Computed values

Crystal & Space group & Case & Theory & Calculated direct gap E$_{g}$,dir [eV] & measured \\
\hline
ferroelectric lithium metatantalate & - & - & HSE06@PBE & 5.768 & smallest direct gap = 4.9 eV (298 K) \\
In3AlN4 & C2/m & +2% uniaxial strain along [001], other dimensions held & HSE06@PBE & 2.176 & - \\
GaAlSeS & P3m1 & - & GGA-PBEsol & 1.588 & - \\
Mg3ZnO4 & Pm-3m & -4.5% uniaxial strain along [111] & GGA-PBE & 3.101 & - \\
ScGaO$_{3}$ & R3c, #161 & on the lattice of ScAlO3 & HSE06 hybrid DFT & 6.678 & - \\
Ag6BiSbSe6 & R3 & - & WC & 1.140 & - \\
InGa$_{2}$N$_{3}$ & P6$_{3}$mc, #186 & - & HSE06 hybrid DFT & 1.565 & - \\
spinel cadmium aluminum oxide & Fd$\bar{3}$m, #227 & - & PBE0@PBE & 4.933 & - \\